DFT results

## SiF3CH3 on Ni-terminated δ-Ni2Si(100), indexed with b < a < c
detailed balance with unit sticking on rev-vdW-DF2 results
remark: this method missed its lab check on binding energies
desorption rate constant at 200 °C, log10(k/s⁻¹): 11.8
desorption rate constant at 300 °C, log10(k/s⁻¹): 12.4
desorption rate constant at 400 °C, log10(k/s⁻¹): 12.8

## SiBr2 adsorbate on NbSi2(10-12), Si-terminated
detailed balance with unit sticking on rev-vdW-DF2 results
remark: this method missed its lab check on binding energies
desorption rate constant at 200 °C, log10(k/s⁻¹): -4.5
desorption rate constant at 300 °C, log10(k/s⁻¹): -0.8
desorption rate constant at 400 °C, log10(k/s⁻¹): 1.8